formula & symmetry & method & resistivity × MFP, worst axis [×10⁻¹⁶ Ω m²] & transport spin polarization [%] \\
\hline
TiTa$_{14}$Ru & Cmmm & DFT-r2SCAN & 10.5 & 2 \\